Calculated properties

Crystal  Symmetry  Functional  Mean distance from the Pb site to its 3 nearest neighbours [Å]
calcium iron lead carbide Ca2Fe2Pb2C  C2/m  PBEsol  2.571
H6Pb2Zn  P21/c  r2SCAN+rVV10  2.042